HSE06 hybrid DFT run on N3 Ru1 Sr2 in C2/c, No. 15 finished: calculated band gap Eg = 0.0 eV
r2SCAN meta-GGA run on Bi7 O24 Sc1 Ti6 in P1, No. 1 finished: minimum Ti–O interatomic distance = 1.72 Å, minimum Sc–O interatomic distance = 2.11 Å, minimum Bi–O interatomic distance = 2.20 Å